Simulation summary

According to r²SCAN+U, Cr2VMoO8 (Cm) has a volume of 10.3 Å3/atom.

According to HSE06, K2Sn2BiSb (P3m1, trigonal) has a volume of 38.0 Å3/atom.